Calculated properties

isolated neutral Zr–Ru diatomic system, lowest-energy electronic state found | scalar-relativistic r2SCAN | ε$_{HOMO}$(R = 0.7 Å): -2.57 eV | ε$_{HOMO}$(R = 0.8 Å): -3.18 eV | ε$_{HOMO}$(R = 0.9 Å): -3.46 eV | ε$_{HOMO}$(R = 1 Å): -3.50 eV | ε$_{HOMO}$(R = 1.1 Å): -3.48 eV | ε$_{HOMO}$(R = 1.2 Å): -3.46 eV
CH$_{3}$N(CH$_{2}$)CH$_{2}$O + O → CH$_{3}$N(CH$_{2}$)CHO + OH reaction with all species adsorbed on Cu(111) | RPBE//rev-vdW-DF2 | activation energy relative to the separately adsorbed reactants: 0.38 eV
cubic Y$_{2}$O$_{3}$, V$_{\mathrm{O}}$, total spin moment of 1 μB in the +1 charge state and 0 μB in the 0 charge state | HSE06 hybrid DFT (remark: such barriers missed their lab check, and real ones can be far lower) | classical thermal barrier for electron capture from the 1D configuration-coordinate model, starting charge state +1: 0.19 eV | Marcus barrier for electron capture in charge state +1: 0.16 eV
O* on Si-precovered, Co/Si-terminated CoSi(100) (15.4 Si*/nm²), lateral cell area: 1.17 nm² | rev-vdW-DF2 (remark: this method missed its lab check on clean surfaces) | ΔE$_{form}$ (ref. H$_{2}$O(g) and H$_{2}$(g)): -1.41 eV | ΔΔE_ads vs. clean surface (positive = weaker binding): -0.96 eV
unsupported 6-cation-layer ZrO$_{2}$ (-111) slab cleaved from the monoclinic P21/c phase, double-sided H$_{2}$O adsorption, 2 per side per 44 Å² cell | LDA on r2SCAN+rVV10 geometries (remark: the same calculation in r2SCAN+rVV10 missed its lab check) | surface formation energy (mean of both faces, relative to the crystal and free H2O at 0 K): 0.1 J/m^2 | E$_{ads}$ per H$_{2}$O on the clean slab (negative if exothermic): -1.631 eV
gas-phase dissociation MeCpH → C6H7 (SMILES [CH2]C1=CC=CC1) + H, parent molecule: 1-methylcyclopentadiene | PBE0-D3(BJ)//ωB97X-D3(BJ) (remark: not checked against measurements) | 0 K bond dissociation energy: 3.28 eV
gaseous TaCl(OH)⁻, anion of: chloro(hydroxo)tantalum | ωB97M-V//ωB97X-D3(BJ) (remark: a ground state's spin is unsure) | GS spin multiplicity: 3
amorphous In-Ga-Zn-O (In:Ga:Zn = 1:1:4), Ga atom (bonded to 4 O; 3.12 Å from the defect) at interstitial H (charge +1; as a hydroxyl; nearest metals Ga at 2.4 Å, Zn at 2.6 Å, In at 2.6 Å, Ga at 3.1 Å and Ga at 3.5 Å) | r2SCAN meta-GGA (remark: such values missed their lab check; a learned potential made the glass) | ⁷¹Ga quadrupole coupling C_Q (eQV_zz/h): 13.8 MHz | quadrupole asymmetry parameter η: 0.41